Computed values

- NbGaF6 (Fm-3m), (001) surface, 13.4 Å film: LDA (remark: doubtful: it includes the strain energy of another functional's geometry) E_surf 0.07 J/m²
- BaAu2InSn (100) surface (I-4m2), film thickness 4.6 Å: LDA electron work function 3.86 eV
- VSiO3 (001) surface (C2/c), film thickness 5.0 Å: HSE (remark: not the ground state) net spin moment 0.40 Bohr magnetons per atom
- cadmium metastannate (010) surface (P2_1/m), film thickness 6.5 Å: LDA ionization potential (IP) 6.29 eV
- Sr2CdBi2 (Cmc21): GGA-PBEsol volume 34.2 Å³ per atom
- Au12CuIn3 (P4/mmm), Pb_In defect (site 1 of 2), substitution level 1/6: r²SCAN mean density of states in a window of roughly ±0.4 eV centred on E_F 0.315 states/eV per atom
- NiAu2In (P4/mmm), Vac_Ni[0] defect, 32-atom host supercell, chemical potentials taken from the elemental phases: r2SCAN+rVV10 ΔE_f 0.03 eV
- TiTa3Mo4 (P4/mmm), Mo_Ti[0] defect, 32-atom host supercell, chemical potentials taken from the elemental phases: r²SCAN ΔE_f -0.29 eV